Calculated properties

[r²SCAN] FeMo₄Se₈ [F4̄3m]: magnetic moment per atom = 0.45 Bohr magnetons per atom
[GGA-PBE] CdBeSi₂P₄ [I4̄], at a pressure of 16 GPa (remark: doubtful): static dielectric constant = 12.1
[optB88-vdW] germanium selenide, sheet, uniaxial ΔL/L0 = -1.6% along the in-plane direction orthogonal to a shortest lattice vector (remark: doubtful): conduction band minimum below the vacuum level = 4.08 eV
[GGA-PBEsol] Mg₂AsCl [P3m1], +2.4% (0001) biaxial strain (remark: without LO-TO splitting): ω_max(Γ) = 326 cm^-1